DFT results

wurtzite GaN [P63mc], Re on Ga's site, charge +3, spin 1/2, about Cs symmetry, nucleus: Ga with 4 N at 1.91 to 2.08 Å, 3.25 Å from the atom with the most spin, mean of 2 alike by DD-PBE0 on HSE06 geometries => e²qQ/h for ⁶⁹Ga 43.0 MHz, Voronoi atomic spin population ρ 0.012 electrons